Computed values

At the r²SCAN+rVV10 level, an In adatom on Re(0001) shows a d(ad–Re), shortest, most stable site of 2.84 Å, a had at the global-minimum site (zero at the clean surface's outermost atom) of 2.35 Å, a Bader charge at the most stable site of 0.34 e, an abs(ms) of the adatom from Hirshfeld partitioning, lowest-energy adsorption site of 0.00 μB and an energy of the hcp hollow relative to the fcc hollow of 0.097 eV.